Simulation summary

With ωB97M-V//r2SCAN+rVV10, we obtain for the reaction [C6H4N3]* + HfCl4 → Cl* + [C6H4N3]HfCl3 at a full inhibitor layer of benzotriazole (bound by benzotriazole + OH* → C6H4N3* + H2O; 2.1 per nm²), less one molecule per cell, on amorphous SiO2 surface with an OH density of 4.1 nm⁻² (surface cell area 1.45 nm²) (remark: not checked against measurements; an unconfirmed saddle; one patch of a glass that a learned potential made; the reference layer relaxed to a lower form; the slab has a lower form) a transition-state energy (relative to the separated reactants) of 0.02 eV and an activation barrier (from the adsorbed state) of 1.57 eV.